DFT results

the gas-phase silylation SiH2Cl2 + SiH4 → SiH3SiHCl2 + H2 / transition-state theory with Eckart tunneling on ωB97M-V//ωB97X-D3(BJ) (remark: not checked against measurements) / common logarithm of the limiting high-pressure reaction probability per collision at 100 °C -42.3 / common logarithm of the limiting high-pressure reaction probability per collision at 200 °C -34.3 / common logarithm of the limiting high-pressure reaction probability per collision at 300 °C -28.9 / common logarithm of the limiting high-pressure reaction probability per collision at 400 °C -25.1
bridged organosilica glass (SiCOH) with 25% CH2 and 75% O bridges (simulated as Si32C16O48H32), reaction Si-O + HCl → Si-Cl + H-O of one molecule with one Si-O bond, for one 1.63 Å Si–O bond selected for low transition-state energy, attacked Si coordinated by 2 O and 2 C, leaving O by 2 Si, Si–O–Si angle 134° / r2SCAN+rVV10 (remark: the glass is a bond-switching model) / ZPE correction to the energy of the unreacted molecule next to the bond (relative to the free gas and bare glass) 0.05 eV
hydroxylated α-cristobalite SiO2(101) with 4.9 single silanols per nm², reaction O-Sn(NMe2)3* → O-SnH(NMe2)2* + MeN=CH2 (β-hydride elimination; following O-H* + Sn(NMe2)4 → O-Sn(NMe2)3* + HNMe2; the grafted Sn is bonded to one O of the surface), surface cell area 1.63 nm² / RPBE//r2SCAN+rVV10 (remark: not checked against measurements; other bonds change too) / reaction energy with products at infinite separation 0.65 eV / ΔE_rxn (adsorbed products, before desorption) 0.72 eV / desorption energy of the volatile product -0.07 eV
gaseous BCl(AsH3), name: (arsine)chloroboron / CCSD(T)//ωB97X-D3(BJ) (remark: not checked against measurements; the neutral has a lower form) / vertical ionisation energy (VIE) 9.35 eV / adiabatic IE 7.41 eV / adiabatic electron affinity (AEA) for forming the rearranged anion 3.02 eV
the gas-phase dissociative ionization e⁻ + Si(O)H(OH) → SiH(OH) + O⁺ + 2 e⁻ / r2SCAN-D4//ωB97X-D3(BJ) (remark: not checked against measurements) / thermochemical threshold at 0 K 20.14 eV
the gas-phase reaction HfCl3(NHEt) → HfCl3(NH2) + C2H4 / CCSD(T)//PBE0-D3(BJ) (remark: not checked against measurements) / H_TS − H_reactants at 298 K, single step 309.6 kJ/mol
HF adsorbed on the W(110)(2×1)-O surface with O in threefold hollows at 1/2 ML, not dissociated, surface concentration 0.88E14 cm-2 / rev-vdW-DF2 / shortest F-W bond length between adsorbate and surface 2.51 Å
interstitial hydrogen in low-density amorphous InGaZnO4 (4.75 g/cm³), 168-atom model no. 8, E_F = E_CBM, chemical potential from ½H2 / HSE06 (relaxed in HSE06) (remark: a learned potential made the glass; the activation energy is too high, to judge by measurements) / E_f + E_m (lowest formation energy, long-range migration barrier), q = +1 0.58 eV
gas-phase dissociation CuCl(NCMe) → CuCl + MeCN, NCMe: acetonitrile / r2SCAN-D4//ωB97X-D3(BJ) (remark: not checked against measurements) / D_0 2.09 eV
slab model of the orthorhombic Pca21 Hf0.5Zr0.5O2 (101) surface (free-standing, 8 cation layers), unpassivated surfaces, +1.5% equibiaxial strain, polar direction c, Hf and Zr ordered in alternate layers / r2SCAN+rVV10 (remark: this method missed its lab check; it may have no barrier to the lower form; only metastable) / interlayer relaxation between cation layers 7 and 8 relative to the bulk (numbered from the positive polar surface) -14.6 %
Si–N bond-breaking reaction between H2F3⁻ and a cluster mimicking silicon nitride (SiF3-NHSiH3) under aqueous conditions, 1 M etchant, 3 more waters treated explicitly, associative channel / ωB97M-V/C-PCM//B3LYP-D4 (remark: this method missed its lab check; ωB97M-V's Si-N barriers are far below those from measured etch rates) / effective activation Gibbs energy at 25 °C (maximum rise above the lowest preceding minimum, reactants included) 36.9 kJ/mol / log10 k (Eyring, per bond, k in s⁻¹, 25 °C, 1 M etchant) 6.3
a free-standing (100) film of 6 cation layers cut from polar orthorhombic (Pca21) HfO2, polar axis c, with 1 HF taken up on each face per 25 Å² cell / r2SCAN+rVV10 (remark: not checked against measurements; sensitive to the arrangement of H; the k-mesh can miss a band edge) / E_vac − E_CBM(bulk) averaged over both faces 3.09 eV
pseudomorphic palladium on aluminum (110) / r2SCAN+rVV10 (remark: this method missed its lab check on wetting; this method wrongly makes the bulk metal magnetic) / formation energy per atom of monolayer 1 relative to the unstrained bulk metal (negative = wetting) -1.28 eV / ΔE per atom for adding monolayer 2 from unstrained bulk metal 0.06 eV / ΔE per atom for adding monolayer 3 from unstrained bulk metal 0.10 eV / excess surface energy of the monolayer-covered substrate over the bare substrate, bulk-metal reference -1.83 J/m^2
reaction Ti(NH2)CpCl2* → TiCpCl2* + NH2* on N/Ti-terminated TiN(100) / optB88-vdW//rev-vdW-DF2 (remark: the same calculation in rev-vdW-DF2 missed its lab check) / activation energy from the adsorbed reactant 0.78 eV
dissociative electron attachment to gas-phase RuO2F2 yielding O⁻ and RuOF2 / ωB97M-V//ωB97X-D3(BJ) (remark: not checked against measurements; unsure, as CCSD(T) disagrees) / thermochemical threshold at 0 K 1.75 eV
carbon incorporated substitutionally at one site in the highest atomic plane of the stepped molybdenum (321) surface, structural relaxation displaces carbon from the site / r2SCAN+rVV10 on rescaled rev-vdW-DF2 geometries (remark: the same calculation in rev-vdW-DF2 missed its lab check on pure metals) / substitutional defect formation energy (μ_C from gaseous CH4 minus 2 H2, μ_Mo from bulk solid Mo) 0.98 eV / energy of segregation from the corresponding site 4.0 Å deep to this site (negative if favorable) -3.16 eV
the gas-phase reaction Si(NMe2)3(OiPr) → SiH(NMe2)3 + Me2CO / transition-state theory on CCSD(T)//PBE0-D3(BJ) (remark: not checked against measurements) / log10 of the high-pressure-limit unimolecular rate constant k∞ in s⁻¹ at 200 °C -19.7 / log10 of the high-pressure-limit unimolecular rate constant k∞ in s⁻¹ at 300 °C -14.0 / log10 of the high-pressure-limit unimolecular rate constant k∞ in s⁻¹ at 400 °C -9.9
CuAu-I ordered InGaAs2, missing gallium atom (v_Ga), In and Ga in alternate (001) planes (the real alloy is mostly random), charge -3, atom: As with 1 Ga at 2.43 Å and 2 In at 2.60 Å, 2.2 Å from the defect / PBEsol ΔSCF on r2SCAN geometries (remark: such values missed their lab check; one k-point can split like atoms by about 0.3 eV) / As 3d BE shift vs. pristine crystal -1.06 eV
GaAs [F-43m], Sb on As's site at the extrinsic stacking fault on (111), q = 0 / PBEsol on rescaled r2SCAN geometries (VASP) (remark: not checked against measurements) / ΔE_seg (site adjacent to the fault plane, nearest position, negative = segregation favored) -0.009 eV / E_seg at the most stable site near the fault, negative for binding -0.015 eV
gas-phase dissociative electron attachment e⁻ + Al(vinyl)2 → Al(vinyl) + C2H3⁻ / PBE0-D3(BJ)//ωB97X-D3(BJ) (remark: not checked against measurements) / thermochemical threshold at 0 K 1.79 eV
adatom-reconstructed clean Si(111)-2×2, reaction SiH4(g) → SiH3* + H* (dissociative adsorption; SiH3 goes to the Si rest atom and H to the Si adatom) at an adatom and the nearest rest atom (bare Si and bare Si), surface cell area 1.54 nm² / r2SCAN+rVV10 (remark: this method missed its lab check on barriers) / activation energy from the adsorbed state 0.74 eV / transition state energy with respect to the isolated reactants 0.49 eV / reverse reaction barrier 2.40 eV / effective energy barrier (largest climb from any state to any later state on the path) 0.74 eV
bare β-Ga2O3 (010) surface, C atom (in C2H6N; bonded to 3 H and N; one of 2 alike) of the adsorbed product of the step SiMe3(NMe2) → SiMe3* + NMe2*, surface concentration Γ = 0.73 nm⁻² / r2SCAN ΔSCF on r2SCAN+rVV10 geometries (remark: its lab check passed, but had no case like this; the surface is metastable, as it has a lower form; the product may have lower forms) / BE(C 1s) relative to E_vac of the surface prior to adsorption (single-line experimental calibration) 291.08 eV
interstitial O at the coincidence interface of tetragonal MoSi2(110) with bcc Ta(110), area per solute 1.06 nm², surface cell ratio 3:7, relative rotation 24.7°, residual Ta strain 1.4% / -3.1% / r²SCAN (remark: this method missed its lab check; an idealized interface, with no sites tried inside the Ta; the conductor would break within itself first) / effect of solute on work of separation, per solute atom, Rice-Wang (positive = cohesion-enhancing, negative = embrittling), MoSi2-side fracture surface carrying the solute 0.37 eV / W_sep(segregated) − W_sep(clean) per unit area, solute on the MoSi2 fracture surface 0.06 J/m^2
gas-phase formation of W(C2H5)F5 and Al(C2H5)2F from WF6 and Al(C2H5)3 via ligand exchange / PBE0-D3(BJ)//ωB97X-D3(BJ) (remark: not checked against measurements) / ΔH‡(298 K) relative to separated reactants on the singlet surface 17.0 kJ/mol
(0001)-oriented hexagonal La2O3 with a hydroxyl-terminated surface carrying 10.0 OH sites per nm², butanethiol adsorbed, lateral cell area 1.20 nm², under 10 Pa of gas / transition-state theory on rev-vdW-DF2//r2SCAN+rVV10 (remark: not checked against measurements; includes a rearrangement of the surface; the slab has a lower form; the surface has many forms, and lower ones may exist) / log10 θ_eq of the intact molecule at 250 °C, neglecting reactions -7.4
a-Al2O3 (7.2 OH/nm²), reaction O-H* + AlMe2(OiPr) → O-AlMe2* + iPrOH (AlMe2(OiPr) = isopropoxodimethylaluminium) at a full inhibitor layer of bis(dimethylamino)dimethylsilane (bound by SiMe2(NMe2)2 + H* → SiC4H12N* + C2H7N; 1.8 per nm²), less one molecule per cell,, lateral cell area 1.11 nm², under 10 Pa of gas / transition-state theory on ωB97M-V//r2SCAN+rVV10 (remark: not checked against measurements; one patch of a glass that a learned potential made; the slab has a lower form; with estimated vibrations) / log10(k/s⁻¹) from the adsorbed state at 250 °C 4.9
reaction Ni(dmap)* → Ni(CH3N(CH3)CH2C(CH3)O)* + H* on Ni/Si-terminated NiSi(010) (axes b < a < c), dmap: 1-dimethylamino-2-propoxide / harmonic transition-state theory on r2SCAN+rVV10//rev-vdW-DF2 (remark: the same calculation in rev-vdW-DF2 missed its lab check on barriers; the barrier may be too low, as DFT didn't follow the whole path) / decadic logarithm of the forward rate coefficient in s⁻¹ at 200 °C -2.2 / decadic logarithm of the forward rate coefficient in s⁻¹ at 300 °C 0.5 / decadic logarithm of the forward rate coefficient in s⁻¹ at 400 °C 2.4 / log10 of the reverse rate constant in s⁻¹ at 300 °C, per site at unit coverages 0.6
TiSi2(001) (Strukturbericht C54, clean surface), C atom (bonded to 2 H, C and Zn, and to Ti of the surface; one of 2 alike) of intact adsorbed ZnEt2, surface concentration Γ = 0.64 nm⁻² / r2SCAN+rVV10 (remark: the thin slab distorts; the surface is metastable, as it has a lower form) / length of the shortest carbon–hydrogen bond 1.10 Å / length of the longest carbon–hydrogen bond 1.12 Å / C–C bond length 1.53 Å / C-Zn bond distance 2.04 Å / adsorbate–surface C–Ti bond length 2.57 Å / height relative to the topmost heavy atom of the surface before adsorption 2.6 Å
bare Ru(0001) surface, full inhibitor layer of trichloro(propyl)silane (bound by Si(nPr)Cl3 → SiC3H7Cl* + 2 Cl*), 1.57 nm² periodic slab, molecular surface concentration 1.3 nm⁻² / rev-vdW-DF2//r2SCAN+rVV10 (remark: r2SCAN+rVV10 missed its lab check on layers' densities and losses; the first product reacted further) / mean per-molecule reaction energy (ΔE) -3.75 eV / reaction energy for reinstating the most weakly bound molecule in the layer -3.74 eV
zincblende BP [F-43m], antimony on the boron site (Sb_B), electrically neutral, 1x10^20 defects/cc / r2SCAN + T-matrix and Boltzmann transport (remark: this method missed its lab check; rough, as its electronic state depends on the k-points) / κ_L reduction at 300 K 74 % / Δ(1/κ) at 300 K 5.9 m K/kW
CsCl-type IrAl(110) / about 10 Å of melt-quenched TiN / CsCl-type IrAl(110) junction, mean of 3 small-cell samples, bottom→top, close-packed rows parallel / r2SCAN + Landauer transport (remark: this method missed its lab check on sharp joins of pure metals; a learned potential made the glass) / resistance-area product 15.2 fΩ m²
second intermediate in the aqueous cleavage of the Ti-O bond of Ti(OH)2F-OTi(OH)3 (a cluster model of TiO2) by F⁻, 3 further explicit waters, etchant at 1 mol/L, a path on which the metal first binds the new group; at this point: with the bond whole and a new group other than water on the metal / ωB97M-V/SMD//B3LYP-D4 / Wiberg bond index of the Ti–O bond to the leaving group 0.43 / IAO-derived charge of the titanium center 1.51 e / IAO charge on the leaving O -0.82 e